[r2SCAN+rVV10] clean monoclinic ZrO₂(1̄11) slab, surface Zr atom (bonded to 6 O, and to O of the adsorbate; 1.3 Å below the adsorbate-free surface's top heavy atom; one of 2 alike) beside reacted HCOOH (split into CHO2 (on Zr) and H (on O)), coverage = 0.75/nm2 (remark: other products may be lower): shortest bond length Zr-O = 2.06 Å, longest bond length Zr-O = 2.24 Å, bond length Zr-O (to the adsorbate) = 2.20 Å